Computed values

Task: estimate the PET-OMat-S (machine-learned potential) result for FeRu3PtNi3 (#115).
Answer: elastic constant C44 144.7 GPa

Task: estimate the r²SCAN result for rutile (TiO2) (-0.8% uniaxial strain along [001]).
Answer: lowest zone-center optical phonon frequency (negative if imaginary) 88.86 cm^-1, mean clamped-ion dielectric constant 6.953 and n_∞ (orientational average) 2.637
Experimentally, unstrained TiO2 (rutile, P42/mnm) has an electronic permittivity of 7 (single crystal, direction not clearly stated) and a refractive index of 2.9 (larger of the two principal indices).